## amorphous SiO2 with 4.1 OH per nm², bis(cyclopentadienyl)dihydridomolybdenum adsorbed on a full inhibitor layer of (dimethylamino)trimethylsilane (bound by SiMe3(NMe2) + H* → SiC3H9* + C2H7N; 2.8 per nm²), 1.45 nm² cell
ωB97M-V//r²SCAN+rVV10 results
remark: not checked against measurements; one patch of a glass that a learned potential made; the slab has a lower form
molecular adsorption energy (negative if bound): -0.72 eV